DFT results

ordered Sn0.75Si0.25O2 (Pmmm) (ordered Pmmm structure with 0% unlike-atom pairs) was studied in DFT (PBE), where its energy relative to the Immm ordering equals 59.07 meV per atom.